Calculated properties

Compound & Space group & Case & Functional & Remark & Result \\
\hline
AlPt$_{2}$CaSi & P4/nmm & (100) surface, 8.3 Å film & optB88-vdW & - & density of states within about 0.2 eV of the Fermi level 0.489 states/eV per atom \\
Ta2C & P-31m & (10-10) surface, 17.1 Å film & DFT-r2SCAN & - & density of states within about 0.2 eV of the Fermi level 0.448 states/eV per atom \\
PtRh$_{3}$ & P4/mmm & (110) surface, 3.8 Å film & DFT-PBEsol & doubtful & density of states within about 0.2 eV of the Fermi level 2.227 states/eV per atom \\
L12 Ir$_{3}$Ta & Pm$\bar{3}$m & (311) surface, 7.0 Å film & DFT-HSE06 & - & density of states within about 0.2 eV of the Fermi level 0.620 states/eV per atom \\
Al$_{2}$IrTi & I$\bar{4}$m2 & (100) surface, 9.7 Å film & DFT-HSE06 & - & density of states within about 0.2 eV of the Fermi level 0.438 states/eV per atom \\
WTiP$_{2}$ & P$\bar{3}$m1 & (11$\bar{2}$0) surface, 11.2 Å film & DFT-r2SCAN & - & density of states within about 0.2 eV of the Fermi level 0.642 states/eV per atom \\
AlCo$_{2}$Ti$_{2}$ & P4/mbm & (100) surface, 6.8 Å film & DFT-r2SCAN & - & density of states within about 0.2 eV of the Fermi level 0.971 states/eV per atom \\
Ti2Nb & - & (001) film, about 13 Å thick, with Zr for the outermost Ti & DFT-PBEsol & - & density of states within about 0.2 eV of the Fermi level 1.557 states/eV per atom \\
Zr$_{4}$N$_{5}$ & - & (100)-oriented slab, about 11 Å thick & DFT-HSE06 & - & density of states within about 0.2 eV of the Fermi level 0.120 states/eV per atom \\
CaBe2Ge2-type Pd$_{2}$SrSb$_{2}$ & - & (100) surface, 13.9 Å film & HSEsol & - & density of states within about 0.2 eV of the Fermi level 0.367 states/eV per atom \\
RuIrPd & P3m1 & - & DFT-r2SCAN & - & density of states within about 0.2 eV of the Fermi level 1.016 states/eV per atom \\
Al$_{3}$CuZr$_{3}$Si$_{2}$ & P$\bar{6}$2m & - & DFT-PBEsol & - & density of states within about 0.2 eV of the Fermi level 0.387 states/eV per atom; shear modulus (Hill average) 80.43 GPa; Young's modulus (Hill average) 201.6 GPa; elastic constant C11 224.2 GPa; elastic constant C12 97.51 GPa; elastic constant C13 91.79 GPa \\